According to DFT-r2SCAN, ordered Mg<sub>0.5</sub>Cd<sub>0.5</sub>SnP<sub>2</sub> (space group I-4, no. 82) has a Kurtz–Perry effective second-harmonic generation coefficient d<sub>KP</sub> of 65.0 pm/V, a largest nonlinear optical coefficient d with fundamental and second harmonic polarised in the same direction of 88.8 pm/V and a Miller coefficient of 0.119 pm/V.